First-principles data

According to DFT-PBE, the (110) surface of CoNiAl2 [P4/mmm] (8.2 Å film) has a surface energy of 1.8 J/m².
According to DFT (r2SCAN), the (100) surface of Ag2NiSn [Pmn21] (4.6 Å film) (remark: doubtful: it includes the strain energy of another functional's geometry) has a surface energy of 0.8 J/m².
According to PET-OMat-S (machine-learned potential), the Ge1 Si1 W1(110) surface [I4mm] (9.3 Å film) has a surface energy of 1.7 J/m².
At the WC level, the B1 calcium monotelluride(001) surface (9.4 Å film) (remark: doubtful: it includes the strain energy of another functional's geometry) shows a surface energy of 0.4 J/m².